Task: estimate the HSE06 result for F3Rb (P212121).
Answer: calculated energy gap 4.34 eV